{"formula": "reaction Ru(EtCp)(dmpd)(g) + 14 HCOOH(g) → Ru(s) + 28 CO(g) + 24 H2(g)", "case": "dmpd: 2,4-dimethylpentadienyl", "xc": "CCSD(T) with measured sublimation enthalpies", "enthalpy change of the reaction at 298 K [eV]": 20.87}
{"formula": "the reaction MoO2Cl2(g) + 8 SiHCl3(g) → MoSi2(s) + 3 SiCl4(g) + 2 SiCl3OH(g) + SiCl2(g) + 6 HCl(g)", "xc": "ωB97M(2) with measured sublimation enthalpies and rev-vdW-DF2's formation energy of the solid", "remark": "the same calculation in ωB97M-V missed its lab check", "enthalpy change of the reaction at 298 K [eV]": 0.96}
{"formula": "reaction Ir(C2H4)2Cp(g) + 9 NH3(g) → Ir(s) + 9 HCN(g) + 31/2 H2(g)", "xc": "ωB97M(2) with measured sublimation enthalpies", "remark": "the same calculation in ωB97M-V missed its lab check", "enthalpy change of the reaction at 298 K [eV]": 15.38}
{"formula": "reaction Mo((CH3)3CN)2(N(CH3)2)2(g) + 6 N2H4(g) → Mo(s) + 12 HCN(g) + 21 H2(g) + 2 N2(g)", "xc": "ωB97M(2) with measured sublimation enthalpies", "remark": "the same calculation in ωB97M-V missed its lab check", "enthalpy change of the reaction at 298 K [eV]": 12.36}